Simulation summary

SrZrO3 in the perovskite structure with 1 Mg and 2 La substituting for Zr and Sr, respectively, per 8 f.u., lowest arrangement found, stress-free, space group P1, pseudocubic axes a ≤ b ≤ c
functional: DFT-PBEsol
remark: not checked against measurements; the cell is polar, so this may be a frozen ferroelectric's response; includes local shifts around the defects
ionic polarization from formal charges: 4.5 μC/cm²

Cd-substituted perovskite SrZrO3 (1 Cd on Sr sites per 8 formula units), stress-free, space group Pm, pseudocubic axes a ≤ b ≤ c
functional: DFT-PBEsol
remark: not checked against measurements; the cell is polar, so this may be a frozen ferroelectric's response; includes local shifts around the defects
ionic polarization from formal charges: 2.8 μC/cm²